Calculations on the etch step (*Si)2(*SiH)Si(OH) + H2O(g) + NH3(g) → (*Si)(*SiH)Si(OH)2 + *SiH + NH3(g) (H2O breaking the Si-Si back bond, with NH3 as the proton's relay) on Si(100)-(2×1), with one H on each dimer atom (1.18 nm² cell) with r²SCAN+rVV10 (remark: its k-points omit Γ, so the gap may be too wide) yield an E_HOMO (slab, before reaction, vs. vacuum) of -5.13 eV, a LUMO level of the slab before the etch step (E_vac = 0) of -3.48 eV, a slab HOMO energy vs. vacuum after reaction, with any gas-phase product removed of -5.22 eV and a lowest unoccupied eigenvalue of the reacted slab, referenced to the vacuum level, with no gas-phase products present of -3.46 eV.
With r²SCAN+rVV10, we obtain for the reaction O-H* + SiHCl3 → O-SiCl3* + H2 (first ligand exchange) on non-crystalline SiO2 bearing 4.1 surface OH groups per nm² (periodic cell with a 1.45 nm² cross section) (remark: one patch of a glass that a learned potential made) a pre-reaction HOMO level of the slab relative to E_vac of -8.14 eV, a vacuum-aligned lowest empty level of the slab before the surface reaction of -1.94 eV and a change in outward dipole moment per cell from the initial surface to the transition state of -0.45 e Å.
With r²SCAN+rVV10, we obtain for the etch step (*N)2(*NH)SiF + HF(g) + NH3(g) → (*N)2SiF2···*NH2 + NH3(g) (HF adding across the Si-N back bond (to *NH), with NH3 as the proton's relay) on (0001)-oriented β-Si3N4 capped with F and NH at respective areal densities of 6.0 and 6.0 per nm² (periodic slab with a lateral area of 1.50 nm²) (remark: one edge is a state of the slab's back) an E_HOMO (slab, before reaction, vs. vacuum) of -6.26 eV, a LUMO level of the slab before the etch step (E_vac = 0) of -1.67 eV, a slab HOMO energy vs. vacuum after reaction, with any gas-phase product removed of -6.47 eV and a lowest unoccupied eigenvalue of the reacted slab, referenced to the vacuum level, with no gas-phase products present of -1.86 eV.